TASK gives ordered Ti3Ta0.5Nb0.5 (P21/m) (superlattice with 2/2 periodicity) a density of electronic states g(E) within roughly 0.4 eV on either side of the Fermi level of 1.105 states/eV per atom.

PBEsol+SOC gives Cu6CrHf (P4/mmm) (superlattice with 1/1 periodicity) a density of electronic states g(E) within roughly 0.4 eV on either side of the Fermi level of 0.707 states/eV per atom, a maximum spin magnetic moment on a single atom of 3.417 Bohr magnetons and a maximum absolute local orbital moment of 0.013 Bohr magnetons.